Q: What does CCSD(T)//ωB97X-D3(BJ) give for gaseous GeFBr (name: bromofluorogermylene) (remark: not checked against measurements)?
A: The IE_ad is 10.40 eV, the vertical EA is 1.01 eV, the adiabatic electron affinity is 1.23 eV and the vertical detachment energy of the anion is 1.46 eV.

Task: estimate the r2SCAN+rVV10 result for PhSH adsorbed on bare TiN(100) (molecular adsorption, coverage 0.86 nm⁻²).
Answer: Bader charge on the adsorbate (net, positive for electron loss) -0.10 e and ΔWF on adsorption -0.26 eV